DFT results

[HSE06 + SOC] ZnSTe (Te content 31.25%)/ZnSe heterostructure, strained to ZnSe (001) (remark: the hole barrier from the first layer into the second missed its lab check): conduction-band offset (ZnSe minus ZnS0.6875Te0.3125) = -0.200 eV
[HSE06 + SOC] In0.4375Al0.5625P/Al0.8125Ga0.1875As on GaAs(001): conduction-band offset (Al0.8125Ga0.1875As minus In0.4375Al0.5625P) = 0.070 eV
[HSE06 + SOC] Ge/Si0.5625Ge0.3125Sn0.125 heterostructure, strained to Ge (001) (remark: the electron barrier from the first layer into the second missed its lab check): conduction-band offset (Si0.5625Ge0.3125Sn0.125 minus Ge) = -0.162 eV